{"compound": "CsTlO2", "space_group": "R-3m, no. 166", "system": "(11-20) slab, 7.1 Å film", "method": "DFT-PBEsol", "ionization potential [eV]": 4.3}
{"compound": "Mg2SSe", "space_group": "I-42d", "system": "(110) surface, 10.2 Å film", "method": "HISS", "ionization potential [eV]": 7.1}
{"compound": "L12 CoPt3", "method": "r2SCAN+rVV10", "density of states within about 0.4 eV of the Fermi level [states/eV per atom]": 0.791, "spin polarisation near the Fermi level [%]": -18.24, "largest spin moment on one atom [μB]": 2.273, "experiment": "ordered moment = 1.64 μB (L1_2 ordered, for Co, bulk, chemically ordered, polarized neutron scattering)"}
{"compound": "TaW3SSe7", "space_group": "Cm, no. 8", "system": "neutral antisite W on the Se sublattice (W_Se) (site 1 of 7), 24-atom cell", "method": "DFT (LDA)", "density of states within about 0.4 eV of the Fermi level [states/eV per atom]": 0.416}
{"compound": "Hf5Si3", "space_group": "P63/mcm", "method": "AM05", "density of states within about 0.4 eV of the Fermi level [states/eV per atom]": 0.485}
{"compound": "YHfN2", "space_group": "R-3m, no. 166", "system": "(11-20) slab, 6.5 Å film", "method": "DFT (r2SCAN)", "density of states within about 0.2 eV of the Fermi level [states/eV per atom]": 0.523}
{"compound": "Hf2Fe3Sn", "space_group": "P63/mmc, no. 194", "method": "PET-OMat-S (machine-learned potential)", "shear modulus (Hill average) [GPa]": 62.91, "Young's modulus (Hill average) [GPa]": 162.1, "elastic constant C11 [GPa]": 235.6, "elastic constant C12 [GPa]": 52.88, "elastic constant C13 [GPa]": 81.03, "elastic constant C33 [GPa]": 253.4}
{"compound": "La2Ni3AgSi4", "space_group": "P-4m2, no. 115", "system": "neutral missing Si atom (V_Si) (site 2 of 3), 30-atom cell", "method": "DFT (r2SCAN)", "density of states within about 0.4 eV of the Fermi level [states/eV per atom]": 0.561}
{"compound": "Co2AsTe2", "space_group": "P63/mmc", "system": "sheet, 1 layer", "method": "vdW-DF3-opt2", "work function [eV]": 4.8}
{"compound": "CuBC4N4", "space_group": "P-43m", "method": "DFT-PBEsol", "theoretical widest gap near the Fermi level [eV]": 3.321, "theoretical gap between filled and empty levels [eV]": 3.321}
{"compound": "ScFeAl2", "space_group": "P4/mmm", "method": "PET-OMat-S (machine-learned potential)", "remark": "doubtful: it relaxed to a cell whose proportions differ from the given one's by over 8%", "volume [Å³ per atom]": 15}
{"compound": "Ti5Sn2", "space_group": "C2/m", "method": "DFT (r2SCAN)", "density of states within about 0.4 eV of the Fermi level [states/eV per atom]": 1.021}
{"compound": "MgAgZn2", "space_group": "I4/mmm", "system": "Al substituting for Zn, 1 in 16", "method": "PET-MAD-S 1.6 (machine-learned potential)", "substitution energy [eV]": 0.2}
{"compound": "ZrTi2Pt3Si3", "space_group": "P3m1", "system": "(11-20) surface, 6.3 Å film", "method": "WC", "remark": "doubtful: it includes the strain energy of another functional's geometry", "surface energy [J/m²]": 2.3}
{"compound": "B6PAs3Sb2", "space_group": "P3m1", "system": "neutral As vacancy (site 3 of 3), 48-atom cell, from the pure elements", "method": "DFT (r2SCAN)", "defect formation energy [eV]": 5.4}
{"compound": "ordered HfTa0.25Nb0.75N2", "space_group": "Pm, no. 6", "system": "neutral missing Hf atom (V_Hf) (site 2 of 4), 32-atom cell", "method": "DFT-PBEsol", "density of states within about 0.4 eV of the Fermi level [states/eV per atom]": 0.342}